Simulation summary

LiAlSe2 [Pna21]
functional: r2SCAN+D4
magnetic moment: 0.00 μ_B/atom

Y₂WSiO₈ [I4̄, No. 82]
functional: hybrid DFT (HSE06)
atomic volume: 11.6 Å³/atom

strontium disulfide [I4/mcm, No. 140]
functional: DFT (r2SCAN)
r2SCAN product of volumetric thermal expansion coefficient and isothermal bulk modulus at 300 K: 2.24 MPa/K
isentropic pressure derivative of temperature (∂T/∂p)_S at 300 K (r2SCAN meta-GGA): 8.2 K/GPa

NaSr₄TlN₂ [R3̄m, No. 166]
functional: r2SCAN+rVV10
atomic volume: 29.2 Å³/atom

Cd₃UO₆ [P2₁/c, No. 14]
functional: DFT (r2SCAN)
calculated density: 8.22 g/cm³
energy above the convex hull of competing phases: 12 meV/atom
E_coh: 4.66 eV atom⁻¹

Mg₃ZnO₄ [Pmn2₁, No. 31]
functional: DFT (r2SCAN)
average electron effective mass: 0.35 m_0

BeNF₇ [Cmc2₁, No. 36]
functional: a learned potential, harmonic, on a structure that the potential relaxed and DFT didn't
lowest Γ-point optical phonon frequency from a machine-learned potential (negative if imaginary): -21 1/cm
ω_max(Γ) (MLIP, no LO-TO splitting): 1211 1/cm
lowest phonon frequency at cell-doubling wavevectors from a machine-learning potential (negative if imaginary): -29 1/cm
frequency of the most unstable phonon mode with a machine-learned interatomic potential (negative, or 0 if all modes are stable): -29 1/cm
maximum phonon frequency (machine-learning potential): 1233 1/cm

Fr2NaInI6 [Fm-3m]
functional: r2SCAN+rVV10
calculated min. direct gap: 1.11 eV

dicesium uranyl tetrachloride [C2/m, No. 12]
functional: DFT (r2SCAN)
ΔEf: -2.55 eV atom⁻¹

HfZrAu [I4mm, No. 107]
functional: DFT (r2SCAN)
300 K resistivity of 8-nm-wide square nanowires calculated with the r²SCAN functional: 47.0 μΩ·cm

AuBr₂Cl [C2/m, No. 12]
functional: r2SCAN+rVV10
calculated density: 5.44 g/cm³
E_coh: 2.25 eV atom⁻¹

BaBr2Cl4 [I422]
functional: r2SCAN, of the electrons alone, at long wavelengths
Δn: 0.660

NaMgTlPb [F-43m]
functional: DFT (r2SCAN)
magnetic moment: 0.00 μ_B/atom

ThPaW₂B₄ [Pmn2₁, No. 31]
functional: DFT (r2SCAN)
current spin polarization (I_maj − I_min)/(I_maj + I_min): -7 %
ħω_p (minimum over directions): 2.18 eV
plasma frequency maximized over polarization directions: 2.51 eV
ρλ: 18.5 10⁻¹⁶ Ω m²
ρ0λ along the optimal transport axis: 17.5 10⁻¹⁶ Ω m²
ρ × λ (worst-case axis): 20.8 10⁻¹⁶ Ω m²

L21 ScNi₂Ga
functional: DFT-PBEsol
square-wire resistivity ρ (w = 8 nm, T = 300 K): 24.9 μΩ·cm

NiCuBe₃Zn [R3m, No. 160]
functional: DFT (r2SCAN)
lowest principal value of ρe-ph at 300 K from the r2SCAN functional: 10.68 μΩ·cm
ρ_max/ρ_min over crystal directions in r2SCAN: 1.19
phonon-limited resistivity at 77 K from the Ziman formula (r2SCAN): 1.08 μΩ·cm
temperature coefficient of resistivity (TCR) due to electron-phonon scattering at 300 K: 0.43 % per K
electron transport lifetime τtr at 300 K (Drude model, r2SCAN): 13.6 fs
r2SCAN plasma frequency: 5.64 eV